formula  space group  case  theory  remark  result
Be2Cd2ZnHgS6  Cm  +1.5% shear strain between [100] and [010]  DFT-PBEsol  doubtful  average ε∞ 6.562; orientationally averaged refractive index in the long-wavelength limit 2.562
Th2N2Se  P-3m1  -1% uniaxial strain along [1-100]  DFT-PBEsol  -  ε(0) 21.3
RuAlO4  P21/c  -  DFT (LDA)  -  calculated band gap Eg 0.00 eV
Bi3S3O2  I4/mmm  (001) biaxial strain, ε = +0.8%  rVV10  -  calculated minimum direct energy gap 0.336 eV
KInS  Pnma  -  DFT-HSE06  without LO-TO splitting  highest optical phonon frequency at Γ 230 cm-1
Ba2AgO2Br  R-3m  -  r²SCANh  -  calculated minimum direct energy gap 3.793 eV
RbKNaP  F-43m  -  SCAN+rVV10  -  orientationally averaged effective hole mass (harmonic average) 0.539 m_0
Ta2VCo2Ni  C2/m  -  PBEsol+SOC  -  electronic DOS in a window of about ±0.2 eV centered on the Fermi energy 1.114 states/eV per atom
RbIrF6  R-3m  on the lattice of KIrF6  DFT (LDA)  -  largest atomic spin magnetic moment 1.151 μB
inverse Heusler Mn2CoSi  F-43m  -  DFT-HSE06  -  net magnetization 2.25 μ_B/atom
CaY4Se7  Cm  -  DFT-PBEsol  -  mean Ca-site bond distance (CN = 6) 2.887 Å
V2AuCu  P4/mmm  -  DFT-PBEsol  -  single-crystal elastic constant C13 143.1 GPa; single-crystal elastic constant C33 289.8 GPa; single-crystal elastic constant C44 123.3 GPa; Drude ħω_p (rms average over x, y and z) 5.245 eV; Drude plasma frequency for light polarized in the basal plane 5.729 eV; c-axis Drude plasma frequency 4.111 eV
Mg5Sc3  I4/mmm  -  vdW-DF2  -  enthalpy of formation -0.04 eV atom⁻¹
GeSi2  P-3m1  (0001) biaxial strain, ε = +1.5%  DFT-r2SCAN  -  unit-cell edge length a 3.954 Å; length of lattice vector c 9.483 Å; D_calc 3.331 g/cm³; mean nearest-neighbour (NN) spacing 2.384 Å; shortest bond length from Ge to its first coordination sphere 2.409 Å; longest Ge–X distance (X = first-shell neighbor) 2.416 Å
K4CdAsP  R3m  -  DFT-PBEsol  -  polycrystalline P-wave velocity 3.370 km/s; S-wave velocity of the polycrystalline material 1.836 km/s; θD^el 184.1 K
Sr2TiSnO6  I4/m  -  vdW-DF3-opt2  -  maximum phonon frequency at Γ (simulation cell) 774.9 cm-1
RbLi2VO4  I-42m  using the KLi2VO4 cell parameters  BLYP  -  calculated minimum direct energy gap 3.733 eV
AuPdSb  F-43m  -  DFT (LDA)  doubtful: the cell is unstable against strain in DFT  single-crystal elastic constant C11 100.1 GPa; single-crystal elastic constant C12 125.1 GPa; single-crystal elastic constant C44 -19.76 GPa
Cd2Si2AsP3  C2  -  PET-MAD-S 1.6 (machine-learned potential)  without LO-TO splitting  highest optical phonon frequency at Γ 467 cm-1
Zn2SnPbSb4  I-4  -  optB86b-vdW  -  electronic DOS in a window of about ±0.2 eV centered on the Fermi energy 0.091 states/eV per atom
NbAuAl2  P4/mmm  (100) biaxial strain, ε = +1%  PET-OMat-S (machine-learned potential)  without LO-TO splitting  highest optical phonon frequency at Γ 309 cm-1
CdY2Ag  P4/mmm  (001) biaxial strain, ε = +1.2%  HISS  -  electronic DOS in a window of about ±0.2 eV centered on the Fermi energy 0.516 states/eV per atom; Fermi velocity averaged over the Fermi surface 6.073 10⁵ m/s; elastic strain energy 2.673 meV/atom; mean in-plane stress σ∥ (positive = tensile) 1.530 GPa
InAl3O6  R-3  -  PET-MAD-S 1.6 (machine-learned potential)  -  lowest zone-center optical phonon frequency (negative if imaginary) 130.1 cm-1; average κL at room temperature 10.92 W/(m·K); lattice contribution to the thermal conductivity normal to the c axis at room temperature 12.03 W/(m·K); κL along the c axis at room temperature 8.708 W/(m·K); directionally averaged lattice thermal conductivity at room temperature without isotope scattering 10.93 W/(m·K)
Na2Ni3  C2/m  -  DFT-PBEsol  -  unit-cell edge length a 6.046 Å; cell parameter along the b axis 9.214 Å; length of lattice vector c 3.958 Å; D_calc 4.426 g/cm³; mean nearest-neighbour (NN) spacing 2.534 Å; mean bond length at the Ni site for 4-fold coordination 2.293 Å